Q: What does CCSD(T)//ωB97X-D3(BJ) give for the gas-phase dissociative electron attachment e⁻ + CF3C≡CH → CF3CC + H⁻ (parent molecule: 3,3,3-trifluoropropyne) (remark: not checked against measurements)?
A: The reaction threshold energy from thermochemistry at 0 K is 5.04 eV.

Task: estimate the CCSD(T)//ωB97X-D3(BJ) result for e + AlHI2 → I + AlHI+ + 2e (dissociative ionization, gas phase) (remark: not checked against measurements).
Answer: reaction threshold energy from thermochemistry at 0 K 10.55 eV

Q: What does B2GP-PLYP-D3(BJ)//ωB97X-D3(BJ) give for the gas-phase dissociative electron attachment e⁻ + GaMe2(OH2) → GaMe(OH2)⁻ (as loosely held pieces) + CH3 (remark: not checked against measurements)?
A: The reaction threshold energy from thermochemistry at 0 K is 1.46 eV.

Task: estimate the ωB97M-V//ωB97X-D3(BJ) result for dissociative electron attachment to gas-phase GaH(OH2) producing GaH⁻ and H2O (remark: not checked against measurements).
Answer: reaction threshold energy from thermochemistry at 0 K 0.21 eV

Q: What does CCSD(T)//ωB97X-D3(BJ) give for the gas-phase ion-pair formation e⁻ + TiOF → TiF⁺ + O⁻ + e⁻ (remark: not checked against measurements; some of this molecule's thresholds have a large triples correction)?
A: The reaction threshold energy from thermochemistry at 0 K is 12.56 eV.

Task: estimate the CCSD(T)//ωB97X-D3(BJ) result for the gas-phase dissociative electron attachment e⁻ + MoEtCl3 → MoCl3⁻ + C2H5 (remark: not checked against measurements).
Answer: reaction threshold energy from thermochemistry at 0 K -0.28 eV

Task: estimate the r²SCAN-D4//ωB97X-D3(BJ) result for the gas-phase electron-impact dissociative ionization AsO + e⁻ → O⁺ + As + 2e⁻ (remark: not checked against measurements).
Answer: reaction threshold energy from thermochemistry at 0 K 18.65 eV

Q: What does ωB97M-V//ωB97X-D3(BJ) give for the dissociative attachment process e + POCl → Cl⁻ + PO in the gas phase (remark: not checked against measurements)?
A: The reaction threshold energy from thermochemistry at 0 K is 0.24 eV.